DFT results

When GdBi$_{11}$Ge$_{12}$Te$_{36}$ (C2) is calculated with r2SCAN+rVV10, the density is 6.44 g/cm³, the energy above competing phases is 19 meV/atom and the cohesive energy is 3.08 eV/atom.
We ran DFT-r2SCAN on Nd8V7SiO32 (I222) and found that its density is 4.91 g/cm³ and its energy above competing phases is 28 meV/atom.
When Y$_{2}$BeS$_{4}$ (Pnma) is calculated with DFT-r2SCAN, the density is 3.29 g/cm³, the energy above competing phases is 37 meV/atom and the cohesive energy is 5.44 eV/atom.
We ran DFT-r2SCAN on Sr$_{3}$Sc$_{2}$N$_{4}$ (C2/c) and found that its density is 4.29 g/cm³, its energy above competing phases is 95 meV/atom and its cohesive energy is 4.87 eV/atom.
When ordered HfGe$_{0.5}$Si$_{1.5}$ (Amm2) is calculated with DFT-r2SCAN, the density is 8.58 g/cm³, the cohesive energy is 5.63 eV/atom and the states at Fermi level is 0.23 per eV per atom.
When NiCu6Zn8 (Pm-3m) is calculated with DFT-r2SCAN, the density is 8.29 g/cm³, the energy above competing phases is 52 meV/atom, the cohesive energy is 2.73 eV/atom and the states at Fermi level is 0.31 per eV per atom.
We ran r2SCAN+rVV10 on AgTaWS$_{4}$ (Cmcm) and found that its density is 7.47 g/cm³, its energy above competing phases is 35 meV/atom and its cohesive energy is 5.48 eV/atom.
We ran DFT-r2SCAN on RbBa$_{2}$TaNb$_{2}$O$_{10}$ (Cmcm) and found that its density is 5.79 g/cm³ and its cohesive energy is 6.40 eV/atom.
We ran DFT-r2SCAN on ordered Cu$_{3}$Sb$_{0.5}$As$_{0.5}$ (I2$_{1}$3) and found that its density is 8.21 g/cm³, its energy above competing phases is 54 meV/atom, its cohesive energy is 3.54 eV/atom and its states at Fermi level is 0.21 per eV per atom.
When Hf18Si19 (P-4m2) is calculated with DFT (LDA), the density is 10.29 g/cm³, the energy above competing phases is 44 meV/atom and the states at Fermi level is 0.23 per eV per atom.
When CaFe$_{4}$(AsO$_{4}$)$_{2}$(SO$_{4}$)$_{4}$ (Fddd) is calculated with r2SCAN+rVV10, the density is 3.68 g/cm³, the energy above competing phases is 81 meV/atom and the cohesive energy is 4.71 eV/atom.
We ran r2SCAN+U on V$_{6}$O$_{11}$ (P-1) and found that its density is 4.65 g/cm³ and its energy above competing phases is 0 meV/atom.
We ran r2SCAN+U on Pb$_{2}$ThO$_{4}$ (P4/nmm) and found that its density is 9.16 g/cm³ and its energy above competing phases is 17 meV/atom.
We ran DFT-r2SCAN on YThCu$_{6}$Be$_{4}$ (P6/mmm) and found that its density is 7.48 g/cm³, its energy above competing phases is 36 meV/atom, its cohesive energy is 4.20 eV/atom and its states at Fermi level is 0.44 per eV per atom.
When MgZnAs4 (P2221) is calculated with DFT-r2SCAN, the density is 4.75 g/cm³, the energy above competing phases is 59 meV/atom and the cohesive energy is 2.73 eV/atom.
We ran DFT-r2SCAN on Mn$_{2}$Fe$_{3}$Zn (P4/mmm) and found that its density is 7.33 g/cm³, its energy above competing phases is 63 meV/atom, its cohesive energy is 3.64 eV/atom and its states at Fermi level is 0.68 per eV per atom.
When Cs$_{2}$KHgInTeS$_{3}$ (P2$_{1}$/c) is calculated with DFT-r2SCAN, the density is 4.29 g/cm³, the energy above competing phases is 41 meV/atom and the cohesive energy is 2.84 eV/atom.
We ran r2SCAN+rVV10 on Zn2AsBr (I-42d) and found that its density is 4.85 g/cm³, its energy above competing phases is 17 meV/atom and its cohesive energy is 2.46 eV/atom.
When TiTcSi (P-62m) is calculated with DFT (LDA), the density is 7.03 g/cm³, the energy above competing phases is -202 meV/atom and the states at Fermi level is 0.27 per eV per atom.
We ran DFT-r2SCAN on CoNb$_{4}$S$_{4}$ (C2/m) and found that its density is 5.24 g/cm³, its cohesive energy is 5.62 eV/atom and its states at Fermi level is 0.474 per eV per atom.
We ran r2SCANh on ZnB₆N₆ (P-62m) and found that its density is 2.39 g/cm³ and its energy above competing phases is 84 meV/atom.
We ran DFT-r2SCAN on ScTaRu$_{2}$ (Fm-3m) and found that its density is 11.22 g/cm³, its energy above competing phases is -58 meV/atom, its cohesive energy is 6.82 eV/atom and its states at Fermi level is 0.10 per eV per atom.
We ran r2SCAN+rVV10 on RbSc7Ta2B16O2 (R-3m) and found that its density is 5.55 g/cm³, its energy above competing phases is 75 meV/atom, its cohesive energy is 6.67 eV/atom and its states at Fermi level is 0.26 per eV per atom.
When NiSi3P4 (I-42m) is calculated with DFT-r2SCAN, the density is 3.20 g/cm³, the energy above competing phases is -14 meV/atom and the cohesive energy is 4.32 eV/atom.